First-principles data

TaMo3S4Se4 (P3m1, No. 156), Mo_Se^0 (site 2 of 4), supercell of 36 atoms by rev-vdW-DF2 => density of electronic states g(E) within roughly 0.4 eV on either side of the Fermi level 0.319 states/eV per atom
hcp ruthenium (P63/mmc, No. 194) by LDA => density of electronic states g(E) within roughly 0.4 eV on either side of the Fermi level 0.807 states/eV per atom
W2MoCrN4 (P-3m1), neutral W vacancy, 32-atom cell by PBEsol (remark: doubtful) => density of electronic states g(E) within roughly 0.4 eV on either side of the Fermi level 0.446 states/eV per atom, electron spin polarization in an energy window around EF 4.01 %, largest local spin magnetic moment μ_spin 1.655 μ_B
lautite (CuAsS) (Pnma, No. 62) by PBE => density of electronic states g(E) within roughly 0.4 eV on either side of the Fermi level 0.103 states/eV per atom